Computed values

* In3GaAs4 (P-4m2, no. 115), neutral arsenic monovacancy (site 4 of 5), 32-atom cell: GGA-PBEsol calculated E_gap (HOMO-LUMO) 0.000 eV
* Bi4STe2Se3 (Cm): GLLB-SC calculated Eg 1.24 eV
* MnFe2Pt(1 0 0) surface (I4/mmm, no. 139), 7.2 Å film: HSE (remark: not the ground state) mean density of states in a window of roughly ±0.2 eV centred on EF 0.317 states/eV per atom, spin polarisation near the Fermi level -31.28 %, maximum spin magnetic moment on a single atom 4.302 Bohr magnetons
* Cd3Se2Te (Fdd2, no. 43), selenium-site phosphorus (site 2 of 3), 1 in 8: r²SCAN cell parameter a 8.849 Å, b lattice parameter 26.68 Å, c-axis lattice parameter 12.39 Å, average distance from the dopant site to its 4 nearest neighbors 2.509 Å, change in cell volume per atom -1.188 %